Computed values

bare Pt(111), one impact of a neutral 14.3 eV Xe atom, incident at 45° from the normal, on a line that passes 0.97 Å from Pt at the top and 1.34 Å from Pt at the top, slab at 0 K
functional: r2SCAN molecular dynamics
remark: one trajectory, not a mean
peak depth of the impinging Xe relative to the slab's highest atom (negative on the vacuum side): -1.56 angstrom
smallest projectile–Pt internuclear distance during the collision: 2.00 angstrom
largest recoil energy imparted to any one platinum atom of the target: 4.48 eV